DFT results

tetragonal SnZnO2 (P4mm) by r²SCAN+rVV10 (remark: doubtful) → directional harmonic mean hole mass ⟨1/mh*⟩⁻¹ 1.012 m₀